PBEsol on rescaled r2SCAN geometries gives F trapped at a vacancy in V (vanadium) (Im-3m) (F coordinated by 5 V) (remark: not checked against measurements; run without spin, though r2SCAN would give the crystal moments) a binding energy E_b between the vacancy and the F interstitial (zero-point vibrations omitted, positive if binding is favourable) of 1.45 eV and a F–vacancy binding energy (relative to interstitial F, positive for attraction, with r2SCAN ZPE correction) of 1.46 eV. LAK on r2SCAN geometries predicts that a Zn atom (bonded to 5 O at 1.96 to 2.32 Å) in amorphous oxide of In and Zn in the atomic ratio 2:1 (defect-free, melt-quenched sample 5) (remark: such values missed their lab check; a learned potential made the glass) has a ⁶⁷Zn quadrupole coupling constant (C_Q) of 24.6 MHz. DD-RSH-CAM predicts that a Ba dopant on an Al site (Ba_Al) in ordered Ga0.75Al0.25P (P-43m) (alloy with ordered site occupancies) (remark: this method missed its lab check on levels) has a zero-phonon energy for electron capture at a centre of charge 0 of 1.39 eV, a relaxation energy E_rel (electron capture, initial charge 0) of 0.31 eV, a mean phonon energy ħω for electron capture at q = 0 of 20 meV, a configuration-coordinate crossing-point barrier for electron capture by the 0 charge state of 0.93 eV, a PL band maximum ħω_max for radiative capture of a CBM electron in charge state 0 of 1.08 eV and a 300 K emission peak width (FWHM) for capture of a CBM electron by the 0 charge state of 0.31 eV. rev-vdW-DF2 predicts that (CH3)2NNH2* dissociation to CH3N(CH2)NH2* + H* at the (0001) surface of cobalt (remark: this method missed its lab check) has an activation energy (E_a) relative to the adsorbed reactant state of 0.79 eV and an E_TS relative to the gas-phase reactant of -0.53 eV. PBEsol ΔSCF on r2SCAN+rVV10 geometries gives a C atom (in C2H5OSb; bonded to 3 H and C) of the adsorbed product of the step O-H* + O-Sb(OEt)2* → (O)2Sb(OEt)* + EtOH (earlier: Sb(OEt)3 binds at O-H and loses OEt as EtOH) on amorphous SiO2 bearing 4.1 OH groups per square nanometer (surface coverage 0.69 nm⁻²) (remark: its lab check passed, but had no case like this; one small patch, and a learned potential made the glass; the surface is metastable, as it has a lower form; the product may have lower forms; less sure, as electrons probably drifted into a level that the hole pulls down) a binding energy E_b of the carbon 1s level with respect to the vacuum level of the surface without adsorbates (calibrated to one measured line) of 290.27 eV. LAK on r2SCAN geometries predicts that an O atom (neighbours Ga at 1.86 Å (which has 3 O), Ga at 1.87 Å (4 O), In at 2.18 Å (5 O); 2.92 Å from the defect) at an O vacancy with one H 2.3 Å away (charge 0; as H on metal; the missing O was bonded to 2 Ga and 1 Zn; the metals nearest to the vacant site are Ga at 1.6 Å, Zn at 2.6 Å, Ga at 2.9 Å, Zn at 3.4 Å and Ga at 3.4 Å) in amorphous In-Ga-Zn-O (In:Ga:Zn = 2:3:1) (remark: not checked against measurements; a learned potential made the glass; this form is never the stable one in HSE06) has a contact hyperfine parameter for O-17 of -84.0 MHz, a smallest-magnitude ¹⁷O A-tensor principal component of -73.0 MHz, an intermediate-magnitude principal value of the ¹⁷O hyperfine tensor of -74.0 MHz and a ¹⁷O HFC tensor principal value of greatest magnitude of -106 MHz. PBEsol ΔSCF on r2SCAN geometries gives a Ti atom (bonded to 5 N at 2.04 to 2.13 Å and 1 O at 2.24 Å; bonded to the added O; 2.3 Å into the electrode from the electrode's outer plane that the polarization points away from) at O on N's site (3.5 Å into the electrode from the electrode's outer plane that the polarization points towards) in a stack of orthorhombic Hf0.5Zr0.5O2 sandwiched between two TiN(111) electrodes (remark: atoms' shifts narrowly missed their lab check; one small model of the interface; the stack's own moments are left out) a Ti 2p3/2 CEBE (zero at E_F, scale calibrated to one measured line) of 455.50 eV, a Ti 2p XPS chemical shift from the mean line of the electrode interior in the defect-free stack of -0.07 eV, an initial-state Ti 2p CLS vs. the mean electrode-interior line without the defect of -0.09 eV and a core-hole relaxation part of the Ti 2p chemical shift with respect to the average line inside the electrode in the pristine structure of 0.02 eV. B3LYP-D4/C-PCM gives the third transition state in the aqueous cleavage of the Si-H bond of SiF3-H by NH2O⁻ (3 further explicit waters, etchant at 1 mol/L, associative path; at this point: H transfer) a Si-H bond distance (bond to the leaving group) of 1.500 Å and an imag. freq. (abs. value) of 804 cm^-1. BEEF-vdW on rescaled rev-vdW-DF2 geometries predicts that outward diffusion of B at the Co/Si-terminated CoSi(100) surface (1.3 B atoms/nm², from its most stable site 2.15 to 4.3 Å deep to that up to 2.15 Å deep) (remark: not checked against measurements; metastable, as a structure with a displaced host atom lies lower; the saddle leads to a state with a displaced host atom; not the effective barrier, as the route passes a lower minimum that would trap the atom) has an energy of the saddle point relative to the starting site, without zero-point energy of 0.15 eV. r2SCAN+rVV10 with PBEsol's Born charges and ε∞ predicts that perovskite-phase BaTiO3 with Sr occupying 2 of the Ba sites and Hf occupying 2 of the Ti sites in 8 formula units (one SQS cell, no residual stress, Cm, pseudocubic axes a ≤ b ≤ c, single domain, 0 K, strain held fixed) (remark: this method missed its lab check; the cell is polar, so this may be a frozen ferroelectric's response) has a ΔD/(ε_0 ΔE) along b between E = ±1 MV/cm of 55.1, an induced polarisation along the b axis at 1 MV/cm, in the stiffer sense of 4.00 μC/cm2, a b-axis energy storage density (ESD) at 1 MV/cm in the stiffer sense of 1.93 J/cm³, an induced dipole moment per unit volume at 1 MV/cm along the dielectrically softer sense of b of 5.58 μC/cm2 and an energy storage density at 1 MV/cm along b, in the softer direction of 3.08 J/cm³. r2SCAN ΔSCF on r2SCAN+rVV10 geometries predicts that a C atom (in CH3; bonded to 3 H, and to Si of the surface) of reacted GaMe3 (split into C2H6Ga (on C) and CH3 (on Si)) on unterminated 4H-SiC(11-20) surface (surface coverage 0.93 nm⁻²) (remark: not checked against measurements; other products may be lower) has a chemical shift ΔE_b of the C 1s core level relative to C with 3 H and one Ga as bonded neighbours in an isolated Ga(CH3)3 molecule of -0.87 eV, an initial-state effect on the C 1s BE shift relative to the C atom bonded to 3 H and Ga in GaMe3 vapor of 0.62 eV and a final-state (screening) contribution to the C 1s core-level shift relative to C bonded to 3 H and Ga in gaseous GaMe3 of -1.49 eV. DFT (r2SCAN) gives H interstitial migration in TiTaN2 (I41/amd) (highest-energy transition state of (001) in-plane migration, H neighboring 1 N) (remark: the real crystal is probably full of vacancies, unlike this ideal one) a d_min(H-N) of 1.27 Å, a distance between the H atom and the closest N site of the perfect lattice of 1.23 Å and a H jump distance of 0.96 Å. transition-state theory on rev-vdW-DF2//r2SCAN+rVV10 predicts that the etch step (*Ge)GeF3 + H2O(g) → *GeH + GeF3(OH)(g) (H2O breaking the last Ge-Ge back bond; once the site has reacted with 2 HF) on Ge(111):H (1 H per top Ge) (A_cell = 1.25 nm²) (remark: r2SCAN+rVV10 missed its lab check on barriers) has a log base 10 of the number of barrier crossings per second per open site from the gas at 25 °C and 1 Torr of -18.6, a log base 10 of the number of barrier crossings per second per open site from the gas at 250 °C and 1 Torr of -9.1, a log base 10 of the number of barrier crossings per second per open site from the gas at 600 °C and 1 Torr of -3.8, a log base 10 of the per-second reaction rate constant of the adsorbed species at 25 °C of -13.9, a log base 10 of the per-second reaction rate constant of the adsorbed species at 250 °C of -2.8 and a log base 10 of the per-second reaction rate constant of the adsorbed species at 600 °C of 3.2. harmonic transition-state theory on optB88-vdW//rev-vdW-DF2 gives the reaction Rh(CH2CHCHCH2)(Cp)* + O* → Rh(Cp)* + CH2CHCH(CH2)O* on Rh(100) (remark: the same calculation in rev-vdW-DF2 missed its lab check on barriers; the saddle is only one stage's, and another may be higher; a lower path, on which other bonds change too, may exist; DFT didn't follow the whole path) a log10 of the reverse reaction rate per site in s⁻¹ at unit coverages and 300 °C of -6.8. DFT (PBEsol) gives zinc blende ZnO with Co on 4.17% of the cation sites (stress-free, one quasi-random Zn46Co2O48 cell) (remark: not checked against measurements; a structure has almost no gap, so the k-mesh may be too coarse) an energy relative to the wurtzite-type (B4) structure of 11.8 meV per formula unit. harmonic transition-state theory on r2SCAN+rVV10//rev-vdW-DF2 gives the reaction Hf(N(CH3)2)2Cp(NH)* → Hf(N(CH3)2)2(Cp)* + NH* on Hf/N-terminated HfN(100) (remark: the same calculation in rev-vdW-DF2 missed its lab check on barriers; the barrier may be far too high, as the path may not begin at the reactant's lowest pose; only an estimate, as no saddle converged) a log10 of the forward rate constant in s⁻¹ at 200 °C of -6.8, a log10 of the forward rate constant in s⁻¹ at 300 °C of -3.3, a log10 of the forward rate constant in s⁻¹ at 400 °C of -0.8 and a log10 of the reverse reaction rate per site in s⁻¹ at unit coverages and 300 °C of 8.5.